## clean (110) facet of W, reaction acetone → C3H5O* + H* (by C-H scission), 1.13 nm² periodic slab, gas held at 10 Pa
transition-state theory on optB88-vdW//r2SCAN+rVV10 results
remark: r2SCAN+rVV10 missed its lab check on sticking probabilities
log10 of the rate constant of the reverse reaction in s⁻¹ at 250 °C: 4.4
log10 of the reactive sticking probability at 250 °C: 0.0